[HSE06] HfZrO4 (Pc), Al on Hf's site next to Si on Hf's site, an ordered alloy: metastable (-1/-2) double acceptor level above the valence band = 5.40 eV, metastable (-1/-2) double acceptor level below the conduction band = 0.18 eV
[HSE06] beta-Ga2O3 (C2/m), C on O's site: metastable (+1/0) donor level above the valence band = 1.90 eV, metastable (+1/0) donor level below the conduction band = 2.28 eV